{"compound": "elemental silicon-I", "system": "Te-vacancy complex (Te_Si–V_Si), charge +1, spin 1/2, about Cs symmetry, nucleus: Si with 4 Si at 2.35 to 2.36 Å, 3.83 Å from the atom with the most spin, mean of 2 alike", "method": "HSE", "remark": "the isotropic part lacks core polarization", "eigenvalue of A(²⁹Si) closest to zero [MHz]": -21.3, "²⁹Si principal hyperfine coupling constant (intermediate in magnitude) [MHz]": -22.2, "largest-magnitude principal component of A(²⁹Si) [MHz]": -36.8}